Computed values

At the r2SCAN level, vacancy-ordered double perovskite Rb2SnCl6 [Fm-3m] (-1% uniaxial strain along [001]) shows an E_strain of 0.136 meV atom⁻¹ and a uniaxial stress σ (positive in tension) of -0.152 GPa.
According to GW (G0W0 from HSE06), orthorhombic ordered In0.5Al0.5BP2 [Pmm2] has a calculated lowest direct band-gap energy E_dir of 1.372 eV.
According to HSE06, tetragonal In2 Zn1 Zr1 [I4/mmm] has a single-crystal elastic constant C13 of 49.34 GPa, a single-crystal elastic constant C33 of 158.6 GPa, a single-crystal elastic constant C44 of 57.30 GPa, a Poisson's ratio (Hill) of 0.236, a longitudinal sound velocity v_l (polycrystalline) of 4.588 km/s and an aggregate shear-wave velocity V_S of 2.697 km/s.
At the LDA+SOC level, cubic Ba1 O3 Sc1 [Pm-3m] shows an atomic volume of 13.9 A^3/atom.